Calculated properties

| Compound | Symmetry | System | Method | Remark | Result |
|---|---|---|---|---|---|
| Y2NiF8 | C2/m | neutral Xe interstitial, 33-atom cell | PBEsol+DMFT | - | largest lasting moment of a d shell in the paramagnet 1.926 μB; largest instantaneous moment of a d shell 1.945 μB |
| ZnMoO4 | P2/c | As substituting for Zn, 1 in 4 | PBEsol+DMFT | - | largest lasting moment of a d shell in the paramagnet 0.824 μB; largest instantaneous moment of a d shell 1.653 μB |
| Cs2NiCl5 (100) surface | I4mm, #107 | slab thickness = 10.8 Å | PBEsol+DMFT | - | largest lasting moment of a d shell in the paramagnet 1.056 μB; largest instantaneous moment of a d shell 1.395 μB |
| V2TiMoS8 | Pmm2, #25 | Cd(V) center (site 2 of 2), substitution level 1/4 | PBEsol+DMFT | - | largest lasting moment of a d shell in the paramagnet 0.788 μB; largest instantaneous moment of a d shell 1.867 μB |
| MgRh2Zn3 (010) surface | P21/m, #11 | slab thickness = 6.0 Å | PBEsol+DMFT | - | largest lasting moment of a d shell in the paramagnet 0.049 μB; largest instantaneous moment of a d shell 1.018 μB; mass enhancement of the quasiparticles 1.079 |
| Mg4Rh8AlSi3 | Pm-3m, #221 | - | PBEsol+DMFT | - | largest lasting moment of a d shell in the paramagnet 0.010 μB; largest instantaneous moment of a d shell 1.085 μB; mass enhancement of the quasiparticles 1.071 |
| Y2MnIr4Si3 | P-4m2 | neutral Y vacancy, 30-atom cell | PBEsol+DMFT | not the ground state | largest lasting moment of a d shell in the paramagnet 3.421 μB; largest instantaneous moment of a d shell 3.621 μB |
| magnesium dititanate (MgTi2O5) | C2/c, #15 | - | PBEsol+DMFT | - | largest lasting moment of a d shell in the paramagnet 0.028 μB; largest instantaneous moment of a d shell 1.167 μB |
| Ta2Mn3Ge | R-3m, #166 | V(Mn) (q = 0) center, supercell of 24 atoms | PBEsol+DMFT | - | largest lasting moment of a d shell in the paramagnet 1.274 μB; largest instantaneous moment of a d shell 2.382 μB |
| MnVP2O8F2 | P-1, #2 | - | PBEsol+DMFT | - | largest lasting moment of a d shell in the paramagnet 3.921 μB; largest instantaneous moment of a d shell 4.003 μB |
| MnRh2Ga | Fm-3m, #225 | - | PBEsol+DMFT | - | largest lasting moment of a d shell in the paramagnet 3.895 μB; largest instantaneous moment of a d shell 4.013 μB |
| NaMn3O6 | C2/m, #12 | - | PBEsol+DMFT | - | largest lasting moment of a d shell in the paramagnet 2.934 μB; largest instantaneous moment of a d shell 3.138 μB |
| Hf4VC5 | - | (001) film, about 11 Å thick ({100} on the underlying cubic axes) | PBEsol+DMFT | - | largest lasting moment of a d shell in the paramagnet 0.182 μB; largest instantaneous moment of a d shell 1.756 μB; mass enhancement of the quasiparticles 1.131 |
| VNi2Al | Fm-3m | - | PBEsol+DMFT | - | largest lasting moment of a d shell in the paramagnet 0.489 μB; largest instantaneous moment of a d shell 1.954 μB |
| TiBi2FeO6 | R3 | neutral Bi vacancy (site 1 of 2), 30-atom cell | PBEsol+DMFT | - | largest lasting moment of a d shell in the paramagnet 4.707 μB; largest instantaneous moment of a d shell 4.736 μB |
| Hf5CrN6 | P2/m, #10 | V(Hf) (q = 0) center (site 1 of 3), supercell of 24 atoms | PBEsol+DMFT | - | largest lasting moment of a d shell in the paramagnet 2.263 μB; largest instantaneous moment of a d shell 2.636 μB |